Simulation summary

crystal & space group & functional & result & measured \\
\hline
monoclinic TlOBr & #12 & r2SCAN+rVV10 & mass density 7.92 g/cc; energy relative to competing phases 21 meV/atom; cohesive energy per atom 2.94 eV/atom & - \\
tetragonal Sc$_3$Ru & #121 & PBEsol & mass density 4.89 g/cc; N(E$_F$) 1.30 per eV per atom & - \\
orthorhombic LiSrH$_2$I & #63 & r2SCAN & mass density 3.52 g/cc; energy relative to competing phases 47 meV/atom; cohesive energy per atom 2.82 eV/atom & - \\
orthorhombic HCN & - & r2SCAN & mass density 1.09 g/cc; energy relative to competing phases 491 meV/atom; cohesive energy per atom 4.59 eV/atom & - \\
orthorhombic CsZnPS$_4$ & #23 & r2SCAN+rVV10 & mass density 2.90 g/cc; energy relative to competing phases 31 meV/atom; cohesive energy per atom 3.47 eV/atom & - \\
monoclinic HfMoAs$_4$ & #8 & r2SCAN+rVV10 & mass density 8.75 g/cc; energy relative to competing phases 37 meV/atom; cohesive energy per atom 4.70 eV/atom; N(E$_F$) 0.02 per eV per atom & - \\
orthorhombic RhPdGa & #62 & r2SCAN & mass density 10.93 g/cc; energy relative to competing phases 12 meV/atom; cohesive energy per atom 4.68 eV/atom; N(E$_F$) 0.54 per eV per atom & - \\
cubic Sc$_2$BeAl & #225 & r2SCAN & mass density 2.94 g/cc; energy relative to competing phases 83 meV/atom; cohesive energy per atom 4.11 eV/atom; N(E$_F$) 0.53 per eV per atom & - \\
trigonal LiIn(TeO$_3$)$_2$ & #143 & r2SCAN & mass density 5.04 g/cc; energy relative to competing phases 54 meV/atom; cohesive energy per atom 4.00 eV/atom & - \\
K3NbS4 & I-43m & r2SCAN & mass density 2.41 g/cc; energy relative to competing phases 34 meV/atom; cohesive energy per atom 4.03 eV/atom & - \\
RuCu2Be3 & P4/mmm & r2SCAN & mass density 7.07 g/cc; energy relative to competing phases 119 meV/atom; cohesive energy per atom 4.39 eV/atom; N(E$_F$) 0.44 per eV per atom & - \\
beta-V$_2$O$_5$ & #11 & r2SCAN+rVV10 & mass density 3.87 g/cc; cohesive energy per atom 5.94 eV/atom & V2O5 (Pmmn): cohesive energy 5.6292 eV per atom (0 K); V2O5 (orthorhombic, Pmmn): density 3.35 g/cm³ \\